LAK on r²SCAN+rVV10 geometries run on 2H-phase MoS2 (P63/mmc) with 2.08% O-for-S substitution (dopant concentration 7.7×10²⁰ cm⁻³), neutral dopants periodically arranged in the layered bulk, cell fixed to the undoped r2SCAN+rVV10 one, spin-orbit interaction omitted (remark: not checked against measurements) finished: electron–dopant scattering potential (rms matrix element × cell volume) for states 1.32 Å⁻¹ apart and 0.00 eV from the band edge = 40 eV Å³
LAK on r²SCAN geometries run on diamond (Fd-3m) with Ge_C defects at a concentration of 5.5×10²¹ cm⁻³ (site fraction 3.12%), regularly spaced neutral dopants, constrained to the pristine r2SCAN cell, no SO coupling (remark: not checked against measurements) finished: electron–dopant scattering potential (rms matrix element × cell volume) for states 1.25 Å⁻¹ apart and 0.34 eV from the band edge = 24 eV Å³
LAK on r²SCAN geometries run on Sn-doped rutile GeO2 (P42/mnm) with 4.17% of the Ge sites substituted (1.5×10²¹ cm⁻³), regularly spaced neutral dopants, constrained to the pristine r2SCAN cell, no SO coupling (remark: not checked against measurements) finished: electron–dopant scattering potential (rms matrix element × cell volume) for states 0.73 Å⁻¹ apart and 1.54 eV from the band edge = 3 eV Å³
LAK on r²SCAN geometries run on P-substituted ZnO (P63mc, Zn-site dopant fraction 6.25%, dopant concentration 2.6×10²¹ cm⁻³), periodic array of neutral dopants, undoped r2SCAN lattice, site symmetry m, no SOC (remark: not checked against measurements) finished: electron–dopant scattering potential (rms matrix element × cell volume) for states 0.60 Å⁻¹ apart and 1.05 eV from the band edge = 170 eV Å³
r²SCAN on r²SCAN+rVV10 geometries run on 2H-phase MoTe2 (P63/mmc) with 2.08% I-for-Te substitution (dopant concentration 5.4×10²⁰ cm⁻³), neutral dopants periodically arranged in the layered bulk, cell fixed to the undoped r2SCAN+rVV10 one, spin-orbit interaction omitted (remark: not checked against measurements) finished: electron–dopant scattering potential (rms matrix element × cell volume) for states 0.59 Å⁻¹ apart and 0.02 eV from the band edge = 24 eV Å³
HSE06 on r²SCAN geometries run on 3C-SiC (space group F-43m) doped with 1.5×10²¹ cm⁻³ O occupying 3.12% of the C sites, without spin-orbit coupling, r2SCAN cell size and shape kept as before doping, periodically spaced neutral dopants, local point group 3m (remark: not checked against measurements; another form is close in energy, and other methods may prefer it) finished: electron–dopant scattering potential (rms matrix element × cell volume) for states 1.44 Å⁻¹ apart and 0.00 eV from the band edge = 170 eV Å³
TASK on r²SCAN+rVV10 geometries run on HfS2 (P-3m1) with 5.56% Cl substitution for S (1.7×10²¹ cm⁻³), neutral dopants periodically arranged in the layered bulk, cell fixed to the undoped r2SCAN+rVV10 one, spin-orbit interaction omitted (remark: not checked against measurements) finished: electron–dopant scattering potential (rms matrix element × cell volume) for states 0.76 Å⁻¹ apart and 0.17 eV from the band edge = 18 eV Å³
TASK on r²SCAN geometries run on cubic SrTiO3 (Pm-3m) containing 2.1×10²¹ cm⁻³ substitutional Hf on Ti sites (12.5% site fraction), regularly spaced neutral dopants, constrained to the pristine r2SCAN cell, no SO coupling (remark: not checked against measurements; forms that distort the whole host were lower) finished: electron–dopant scattering potential (rms matrix element × cell volume) for states 0.80 Å⁻¹ apart and 0.09 eV from the band edge = 87 eV Å³
HSE06 on r²SCAN geometries run on MgZnO2 (Pmc21) with Ga replacing 6.25% of the Mg atoms, i.e. 1.3×10²¹ Ga atoms per cm³, ordered alloy phase, periodic dopants in the neutral charge state, undoped r2SCAN lattice vectors, spin-orbit effects omitted (remark: not checked against measurements) finished: electron–dopant scattering potential (rms matrix element × cell volume) for states 0.74 Å⁻¹ apart and 1.26 eV from the band edge = 86 eV Å³
LAK on r²SCAN geometries run on α-phase Ga2O3 (space group R-3c) with 3.12% of the Ga atoms replaced by W (1.3×10²¹ cm⁻³), q = 0 dopants in a periodic supercell, undoped-host r2SCAN lattice parameters, 3 site symmetry, scalar-relativistic (remark: not checked against measurements) finished: electron–dopant scattering potential (rms matrix element × cell volume) for states 0.70 Å⁻¹ apart and 1.31 eV from the band edge = 40 eV Å³
r2SCAN run on MgZnO2 (Pmc21) with Ga on 12.5% of the Mg sites (2.6×10²¹ cm⁻³), ordered alloy, periodic array of neutral dopants, at the undoped r2SCAN lattice, no spin-orbit coupling (remark: not checked against measurements) finished: electron–dopant scattering potential (rms matrix element × cell volume) for states 0.96 Å⁻¹ apart and 1.88 eV from the band edge = 55 eV Å³
LAK on r²SCAN+rVV10 geometries run on 2H-MoS2 (P63/mmc) with I on 6.25% of the S sites (2.3×10²¹ cm⁻³), bulk layered crystal, periodic array of neutral dopants, at the undoped r2SCAN+rVV10 lattice, no spin-orbit coupling (remark: not checked against measurements) finished: electron–dopant scattering potential (rms matrix element × cell volume) for states 1.14 Å⁻¹ apart and 0.02 eV from the band edge = 42 eV Å³